Computed values

| Compound | Space group | Method | Result |
|---|---|---|---|
| Pb2Cd6Se4Te3S | Fmm2 | r2SCAN meta-GGA | energy of formation -0.58 eV/atom |
| Ag2 Sc1 Zn1 | P4mm | PET-OMAD-S (machine-learned potential) | shear modulus (Hill average) 30.99 GPa; Young's modulus (Hill average) 83.69 GPa; elastic constant C11 104.8 GPa; elastic constant C12 89.70 GPa; elastic constant C13 83.29 GPa; elastic constant C33 118.3 GPa |